{"compound": "gas-phase dissociative electron attachment e⁻ + Zn(NHtBu) → Zn + NHtBu⁻", "method": "PBE0-D3(BJ)//ωB97X-D3(BJ)", "remark": "not checked against measurements", "thermodynamic threshold (T = 0 K) [eV]": 0.16}
{"compound": "O⁻ formation from gaseous VO2Br by electron-induced ion-pair dissociation, leaving VOBr⁺", "method": "r2SCAN-D4//ωB97X-D3(BJ)", "remark": "not checked against measurements", "thermodynamic threshold (T = 0 K) [eV]": 12.81}
{"compound": "the gas-phase dissociative ionization e⁻ + MgEt(NH2) → Mg(NH2) + C2H5⁺ + 2 e⁻", "method": "B2GP-PLYP-D3(BJ)//ωB97X-D3(BJ)", "remark": "not checked against measurements", "thermodynamic threshold (T = 0 K) [eV]": 10.44}
{"compound": "gas-phase dissociative ionization e⁻ + SiMeBr3 → SiMeBr2⁺ + Br + 2 e⁻", "method": "B2GP-PLYP-D3(BJ)//ωB97X-D3(BJ)", "remark": "not checked against measurements", "thermodynamic threshold (T = 0 K) [eV]": 11.02}